Task: estimate the r²SCAN+rVV10 result for HBr adsorbed on aminated monoclinic HfO₂ (001) with surface densities of 3.8 bridging NH₂ and 3.8 bridging OH per nm² (molecularly adsorbed at 0.95 per nm²) (remark: the surface is metastable, as it has a lower form; at best metastable, as a reacted form is lower in r2SCAN+rVV10).
Answer: shortest Br(adsorbate)-Hf(surface) bond length 3.42 Å, shortest H-bond distance r(H···Br), surface N-H donor 2.71 Å and largest change in Br–H bond distance upon adsorption 0.007 Å